Simulation summary

According to LDA, 1T-titanium diselenide has an electronic density of states near the Fermi level (within about 0.4 eV) of 0.367 states/eV per atom.
According to r2SCAN-L, a neutral Mo vacancy in W2Mo in Cmmm (24-atom cell) has an electronic density of states near the Fermi level (within about 0.4 eV) of 0.551 states/eV per atom.